r²SCAN run on zinc-blende gallium antimonide, Zn at the Ga position (Zn_Ga), charge -1 finished: Zn-Sb bond length (4 nearest Sb atoms) = 2.62 Å, Zn–Sb bond-stretching force constant (4 nearest Sb neighbours) = 4.4 eV/Å²
r²SCAN run on zinc-blende aluminum antimonide, Zn at the Al position (Zn_Al), charge -1 finished: Zn-Sb bond length (4 nearest Sb atoms) = 2.64 Å, Zn–Sb bond-stretching force constant (4 nearest Sb neighbours) = 3.9 eV/Å²